bare a-InGaZnO4 surface, Cl atom (bonded to Al) of intact adsorbed AlCl3, coverage 0.86 per nm² | r2SCAN on r2SCAN+rVV10 geometries (remark: one small patch, and a learned potential made the glass) | ground-state Bader charge of Cl -0.78 e | Bader charge of Cl with the core hole (hole charge included) 0.02 e | Bader electron gain ΔN of the adsorbate in response to core ionization (overestimates the transferred charge) 0.16
methylated amorphous SiO2 (a model of SiOCH), with 2.8 Si-CH3 and 1.4 OH per nm², reaction O-H* + Ru(chd)(CO)3 → O-Ru(CO)3(chd·H)* (Ru(chd)(CO)3 = tricarbonyl(1,3-cyclohexadiene)ruthenium), 1.45 nm² cell | optB88-vdW//r2SCAN+rVV10 (remark: not checked against measurements; one patch of a glass that a learned potential made; the slab may have a lower form) | reaction energy from the separated reactants to the adsorbed products -0.67 eV